| compound | system | functional | remark | result |
|---|---|---|---|---|
| hydrogen impurity at the CSL Σ3 (112)[1-10] symmetric tilt boundary in face-centred cubic aluminum | areal solute density 1/0.78 nm⁻² | RPBE | only its sign in r2SCAN was checked against measurements | Rice-Wang ΔW_sep per solute, most favorable free-surface site on either side of the fracture (< 0 embrittling) -0.48 eV |
| Ni-substituting Cl at the [001] symmetric tilt Σ5 (210) grain boundary in CsCl-type NiAl | areal solute density 1/0.73 nm⁻² | DFT (PBEsol) | not checked against measurements; a lower, rearranged form isn't counted | Rice-Wang ΔW_sep per solute, most favorable free-surface site on either side of the fracture (< 0 embrittling) -4.47 eV |
| H-doped Σ5 (210)[001] symmetric tilt grain boundary of bcc Mo | areal solute density 1/0.89 nm⁻² | DFT (PBEsol) | only its sign in r2SCAN was checked against measurements | Rice-Wang ΔW_sep per solute, most favorable free-surface site on either side of the fracture (< 0 embrittling) -0.59 eV |
| fluorine at the Σ5 (001) twist grain boundary in face-centered cubic rhodium | areal solute density 1/0.72 nm⁻² | DFT (r2SCAN) | only its sign was checked against measurements | Rice-Wang ΔW_sep per solute, no solute migration to a better surface site after cleavage (< 0 embrittling) -2.09 eV; areal change in separation energy caused by the solute, with no solute rearrangement to other sites on the fracture surface -0.46 J m-2 |
| Si segregant at the coincidence interface between Cu(111) and β-Si3N4(0001) | one impurity atom per 0.50 nm², near-coincidence match of 9:1 surface cells, in-plane rotation 0°, misfit accommodated by straining Si3N4 -0.3% and -0.3% | DFT (r2SCAN) | this method missed its lab check; an idealized interface, with no sites tried inside the Si3N4; the conductor would break within itself first; the fracture surfaces are metastable; includes a transfer of charge that parted faces wouldn't have | effect of solute on work of separation, per solute atom, Rice-Wang (positive = cohesion-enhancing, negative = embrittling), Si3N4-side fracture surface carrying the solute 0.58 eV; areal change in work of separation caused by the solute (negative if embrittling), solute on the Si3N4 fracture surface 0.19 J m-2 |
| P_Al substitutional defect at the coincidence-site interface of RuAl(110) and cubic (3C) SiC(111) with Si termination | one impurity atom per 1.64 nm², near-coincidence match of 13:20 surface cells, in-plane rotation 16.1°, misfit accommodated by straining SiC 0.8% and -1.3% | DFT (PBEsol) | the same calculation in r2SCAN missed its lab check; an idealized interface, with no sites tried inside the SiC; includes a transfer of charge that parted faces wouldn't have | effect of solute on work of separation, per solute atom, Rice-Wang (positive = cohesion-enhancing, negative = embrittling), SiC-side fracture surface carrying the solute 2.00 eV |
| Zr segregant at the Σ11 (113)[1-10] STGB in fcc Cu | areal solute density 1/0.85 nm⁻² | RPBE | only its sign in r2SCAN was checked against measurements | Rice-Wang ΔW_sep per solute, no solute migration to a better surface site after cleavage (< 0 embrittling) 0.59 eV |
| interstitial fluorine at the Σ = 5 (210)[001] symmetrical tilt grain boundary in Al3Sc (L12 structure) | areal solute density 1/1.12 nm⁻² | RPBE | not checked against measurements | Rice-Wang ΔW_sep per solute, no solute migration to a better surface site after cleavage (< 0 embrittling) -0.85 eV |
| H solute at the Rh(111)∥BLG coincidence-lattice interface | solute density one per 0.81 nm², 13:16 coincidence cell, 13.9° rotation, graphene strained by -1.6% and -1.6% | RPBE+D4 | the same calculation in r2SCAN missed its lab check; an idealized interface, with no sites tried inside the graphene | solute-induced change in the work of separation per solute atom in the Rice-Wang model, solute on the Rh side after fracture (negative = embrittling) -0.15 eV |
| Si-for-Al substitution at the CSL interface of Al3Sc(111) and Ti-terminated TiN(111) | one impurity atom per 0.87 nm², near-coincidence match of 1:4 surface cells, in-plane rotation 0°, misfit accommodated by straining TiN -3.4% and -3.4% | DFT (PBEsol) | the same calculation in r2SCAN missed its lab check; an idealized interface, with no sites tried inside the TiN; the conductor would break within itself first | effect of solute on work of separation, per solute atom, Rice-Wang (positive = cohesion-enhancing, negative = embrittling), TiN-side fracture surface carrying the solute 0.94 eV |
| Sn segregated at the Σ7 (21-30)[0001] symmetric tilt grain boundary in hcp Ru | areal solute density 1/0.61 nm⁻² | RPBE | only its sign in r2SCAN was checked against measurements; the host has moments that may be an artifact | Rice-Wang ΔW_sep per solute, most favorable free-surface site on either side of the fracture (< 0 embrittling) -1.33 eV |
| interstitial N at the coincidence interface of Al-terminated θ-CuAl2(001) with Ti(0001) | interfacial solute density of one atom per 1.08 nm², 3:15 surface cells in coincidence at 15°, titanium layer strained by 0.1% and -3.6% | DFT (PBEsol) | the same calculation in r2SCAN missed its lab check; an idealized interface, with no sites tried inside the Ti; the partner has distorted; the interface was relaxed in a higher electronic state; the conductor would break within itself first | effect of solute on work of separation, per solute atom, Rice-Wang (positive = cohesion-enhancing, negative = embrittling), CuAl2-side fracture surface carrying the solute 2.00 eV |